Au3Ni5 [I-4m2] by PBEsol -> lowest q = 0 optical phonon frequency ν$_{opt}$ (minus sign if imaginary) 81.99 1/cm
Pb3Cd2S4Se [R3m] by PET-OMat-S (machine-learned potential) -> lowest q = 0 optical phonon frequency ν$_{opt}$ (minus sign if imaginary) -35.44 1/cm
BeCdGeO4 [I-4] by PBEsol -> lowest q = 0 optical phonon frequency ν$_{opt}$ (minus sign if imaginary) 105.7 1/cm, ⟨ε$_∞$⟩ 3.659, n$_∞$ (orientational average) 1.913, optical anisotropy Δn (n$_e$ − n$_o$) -0.041
In$_4$Al$_3$N$_7$ [R3m, rhombohedral] by PET-OMAD-S (machine-learned potential) -> lowest q = 0 optical phonon frequency ν$_{opt}$ (minus sign if imaginary) 65.66 1/cm
CsRbPdGe$_2$ [P$\bar{6}$m2, hexagonal] by LDA -> lowest q = 0 optical phonon frequency ν$_{opt}$ (minus sign if imaginary) 15.20 1/cm
ordered Ta$_{0.5}$Nb$_{0.5}$N [Imm2, orthorhombic], under biaxial strain of -3% in the (001) plane, other dimensions fixed by PBEsol -> lowest q = 0 optical phonon frequency ν$_{opt}$ (minus sign if imaginary) 208.3 1/cm
Al6NP3As2 [Pm] by GFN1-xTB (tight binding) -> lowest q = 0 optical phonon frequency ν$_{opt}$ (minus sign if imaginary) 53.19 1/cm
Cd7Se5Te2 [R3m] by PET-OMAD-S (machine-learned potential) -> lowest q = 0 optical phonon frequency ν$_{opt}$ (minus sign if imaginary) 16.21 1/cm
Cu$_5$SnGe [P4/mmm, tetragonal] by PET-OMat-S (machine-learned potential) -> lowest q = 0 optical phonon frequency ν$_{opt}$ (minus sign if imaginary) 34.80 1/cm
InSnSb [P63mc] by MACE-MPA-0 (machine-learned potential) -> lowest q = 0 optical phonon frequency ν$_{opt}$ (minus sign if imaginary) 38.03 1/cm
C5H12Te4 [I-4] by rVV10 -> lowest q = 0 optical phonon frequency ν$_{opt}$ (minus sign if imaginary) 33.45 1/cm
VMnFe$_4$ [F$\bar{4}$3m, cubic] by PET-OMat-S (machine-learned potential) -> lowest q = 0 optical phonon frequency ν$_{opt}$ (minus sign if imaginary) 114.6 1/cm
C$_{10}$H$_{10}$Cl$_2$CdN$_6$O$_2$ [P$\bar{1}$, triclinic] by rVV10 -> lowest q = 0 optical phonon frequency ν$_{opt}$ (minus sign if imaginary) 25.21 1/cm
Mn$_2$Fe$_3$Co$_2$ [I4mm, tetragonal] by PET-OMat-S (machine-learned potential) -> lowest q = 0 optical phonon frequency ν$_{opt}$ (minus sign if imaginary) 84.72 1/cm
ScNbMnFe [F$\bar{4}$3m, cubic] by PBEsol -> lowest q = 0 optical phonon frequency ν$_{opt}$ (minus sign if imaginary) 204.9 1/cm
BaBi$_2$S$_4$ [Cmcm, orthorhombic] by PET-MAD-S 1.6 (machine-learned potential) -> lowest q = 0 optical phonon frequency ν$_{opt}$ (minus sign if imaginary) -35.22 1/cm